Mg3Hg5S8 (R3m) (at 1 GPa) was studied in r²SCAN, where its calculated bandgap energy equals 0.69 eV.
Within GGA-PBEsol, Cs$_{2}$InH$_{5}$ (#123) is found to have an average electron effective mass of 0.39 m0.